crystal & system & method & remark & result \\
\hline
the reaction Al(CH2CHCH2)(N(CH3)2)* → Al(N(CH3)2)* + CH2CHCH2* on Al-terminated Ni2Al3(10-11) & - & RPBE//rev-vdW-DF2 & this method puts whole depositions too far uphill & reaction energy (each species adsorbed separately) 0.10 eV \\
gaseous Fe(CO)3(NCMe) & name: (acetonitrile)tricarbonyliron & PBE0-D3(BJ)//ωB97X-D3(BJ) & not checked against measurements; the double hybrid and the other functionals disagree & anion vertical detachment energy (the anion is rearranged) 2.42 eV \\
an N vacancy with added 2 H near the interface of Si3N4 on Si(001) & 3.7 Å into the amorphous Si3N4 from interface 1 & r²SCAN & one site in one model; one charge is only metastable; the glass itself may hold the carrier; the defect moves or rebonds away from this site; the same calculation in HSE06 missed its lab check & transition level above valence band of Si (0/-1) -0.48 eV \\
amorphous ternary oxide containing indium and gallium in a mole ratio of 3 to 1 & O atom (bonded to 4 In; 2.72 Å from the defect) at an O vacancy holding one H (charge -1; as H on metal; the missing O was bonded to 4 In; nearest metals In at 2.0 Å, In at 2.3 Å, In at 2.3 Å, In at 2.3 Å and In at 3.6 Å) & LAK on r²SCAN geometries & such values missed their lab check; a learned potential made the glass; it may ionize in a larger cell; metals trap two of the electrons, and in HSE06 such forms are almost never as stable as charge +1; the sign means little, as η is near 1 & quadrupole coupling C_Q of ¹⁷O -2.16 MHz \\
intact Si-O bond near the interface of HfO$_{2}$/SiO$_{2}$ on Si-strained Si$_{0.75}$Ge$_{0.25}$(001) & 1.7 Å into the amorphous SiO2 from interface 1, the upper (001) face of Si0.75Ge0.25 against SiO2, total charge 0, reaction: among the atoms of Si-O + H2O, a step that breaks Hf-O and O-H and forms O-H and Si-O & RPBE & one path at one site in one model; an end point may not be fully relaxed; not checked against measurements & energy of the initial state relative to the neutral site alone and H2O in the gas -0.98 eV; energy of the final state relative to the neutral site alone and H2O in the gas 1.35 eV \\
cassiterite (SnO$_{2}$) & Sn-site Hg, global-minimum configuration found for each charge state & HSE06 & the supercell may bias an open shell's anisotropy; not checked against measurements & lowest principal value of the elastic dipole (positive if it expands the crystal) (charge -1, Fermi level at the valence band top) 7.3 eV; middle principal value of the elastic dipole (positive if it expands the crystal) (charge -1, Fermi level at the valence band top) 8.6 eV; highest principal value of the elastic dipole (positive if it expands the crystal) (charge -1, Fermi level at the valence band top) 16.6 eV \\
atomic N adsorbed on hydroxylated α-Al2O3(1-102), with 4.1 terminal OH and 4.1 bridging OH per nm² & coverage 0.82 per nm², reacted: NH (with H from the surface, on Al and O) & RPBE-D3//r²SCAN+rVV10 & not checked against measurements; other products may be lower & reactive adsorption energy from the gas (negative if exothermic) -2.57 eV \\
the aqueous oxidation of the Ge-Ge bond of GeH2(OH)-GeH3 (a cluster model of germanium) by H2O2 with F⁻ & 3 further explicit waters, etchant at 1 mol/L, its parts already together, one-step oxidation & ωB97M-V/SMD//B3LYP-D4 & this method missed its lab check & Gibbs energy of the reactant complex relative to the separated reactants (25 °C) 9.4 kJ/mol; Gibbs energy of the transition state relative to the separated reactants (2 Ge-O bonds form, Ge-Ge breaks, O-O breaks and H transfer, 25 °C) 133.3 kJ/mol; Gibbs energy of the product complex relative to the separated reactants (25 °C) -353.7 kJ/mol \\
clean Pt(111) surface & surface Pt atom (bonded to 9 Pt, and to N of the adsorbate; 0.2 Å above the adsorbate-free surface's top heavy atom; one of 2 alike) beside intact adsorbed SiMe2(NMe2)2, adsorbed at a surface density of 0.94 × 10¹⁴ per cm² & RPBE ΔSCF on r²SCAN+rVV10 geometries & its lab check passed, but had no case like this & core-level Pt 4f7/2 binding energy (from the Fermi level, calibrated to one measured line) 71.06 eV; core-level Pt 4f7/2 binding-energy shift (relative to the substrate's own line) 0.00 eV \\
clean Ir(111) surface & band of the Ir-H stretch of IrH bonded to 9 Ir (one mode per cell) at the reacting site after the step OH* → O* + H* (earlier: OH is adsorbed alone), cell area 1.0 nm² & rev-vdW-DF2 & the product may have lower forms & mean length of the stretching bonds 1.606 Å \\
gas-phase oxidative-addition pathway from Mo(CH$_{2}$CHCHCH$_{2}$)$_{2}$ + H$_{2}$ to MoH$_{2}$(CH$_{2}$CHCHCH$_{2}$)$_{2}$ & - & ωB97X-D3(BJ) & - & H-H distance (broken bond, in the product) 1.47 Å; H-H Mayer bond order (broken bond, in the product) 0.07; Mo-H distance (new bond in the product) 1.67 Å; Mo-H Mayer bond order (new bond in the product) 0.83; Hirshfeld charge on the Mo in the product 0.47 e \\
clean Ru(0001) surface & band of the rock of CH3 bonded to C (mixed with the symmetric N-C stretch of CH bonded to two C and N; the 4th highest in wavenumber of 5 such; one mode per cell) at the reacting site after the step SiH3(NiPr2) → SiH3* + NiPr2*, cell area 1.0 nm² & r²SCAN+rVV10 & not checked against measurements; the product may have lower forms & infrared intensity (per cell, field normal to the surface) 1.1 km/mol \\
In-Ga-Zn oxide (amorphous, 3:1:1 metal atomic ratio) & O atom (bonded to 2 In and 1 Ga; 3.75 Å from the defect) at interstitial H (charge -1; as a hydroxyl; nearest metals Ga at 2.5 Å, In at 2.6 Å, In at 2.7 Å, Zn at 2.8 Å and In at 2.8 Å) & HSE06 on r²SCAN geometries & such values missed their lab check; a learned potential made the glass; it may ionize in a larger cell; metals trap two of the electrons, and in HSE06 such forms are almost never as stable as charge +1 & quadrupole coupling C_Q of ¹⁷O 6.32 MHz \\
the transition state of the gas-phase abstraction Cu(P(CH3)3)(acac) + O → Cu(P(CH2)(CH3)2)(acac) + OH & triplet path; acac: acetylacetonate & ωB97X-D3(BJ) & - & magnitude of the imaginary frequency 1948 cm-1; Cu-O distance (additional bond between the two reactants) 1.89 Å; Cu-O Mayer bond order (additional bond between the two reactants) 0.75; C-O distance (additional bond between the two reactants) 2.42 Å; C-O Mayer bond order (additional bond between the two reactants) 0.13; total Hirshfeld charge on the first reactant's atoms 0.40 e \\
polar orthorhombic (Pca21) HfO2 with Ba on 6.25% of the cation sites and Nb on 12.5% of the cation sites & stress-free, one quasi-random Hf26Nb4Ba2O64 cell & r²SCAN+rVV10 & - & mean Bader charge of Nb 2.87 e; mean Bader charge of Hf 2.72 e; mean Bader charge of Ba 1.53 e; mean Bader charge of O -1.33 e \\
one HF molecule on free-standing monolayer h-BN with a four-atom hole (one N and its three neighbours) whose 6 rim atoms each carry one H & - & transition-state theory on r²SCAN+rVV10 & not checked against measurements; rough, by a factor of ten or more; no tunnelling & log10 of the rate of crossing the barrier through the sheet in s⁻¹ (per opening, from the gas at 1 bar, 25 °C) 3.8; log10 of the prefactor for crossing the barrier through the sheet in s⁻¹ (per opening, from the gas at 1 bar, 25 °C) 4.4; log10 of the rate of crossing the barrier through the sheet in s⁻¹ (per opening, from the gas at 1 bar, 400 °C) 4.4; log10 of the prefactor for crossing the barrier through the sheet in s⁻¹ (per opening, from the gas at 1 bar, 400 °C) 4.7 \\